Within PBEsol, MgCdGe<sub>2</sub>As<sub>4</sub> [I-4] is found to have an E<sub>f</sub> of -0.14 eV per atom.
Within PBEsol+D3, RbLiZnS<sub>2</sub> [I-4m2] is found to have an E<sub>f</sub> of -1.25 eV per atom.
Within r²SCAN+D3(BJ), In<sub>3</sub>Al<sub>2</sub>As<sub>4</sub>Sb [Imm2] is found to have an E<sub>f</sub> of -0.38 eV per atom.
Mg<sub>3</sub>Pt<sub>3</sub>Ge [R-3m] was studied in HSE06, where its E<sub>f</sub> equals -0.73 eV per atom.
Ga4Al2BSb7 [R3m] was studied in PBEsol, where its E<sub>f</sub> equals 0.03 eV per atom.
Within HSE06, VCuAl [I4mm] (remark: doubtful: it includes the strain energy of another functional's geometry) is found to have an E<sub>f</sub> of -0.16 eV per atom.
Within WC, Ta<sub>2</sub>BeNb<sub>3</sub> [R-3m] (remark: doubtful: it includes the strain energy of another functional's geometry) is found to have an E<sub>f</sub> of 0.15 eV per atom.
Within r2SCAN, MnAu<sub>5</sub> [P-62m] is found to have an E<sub>f</sub> of -0.14 eV per atom.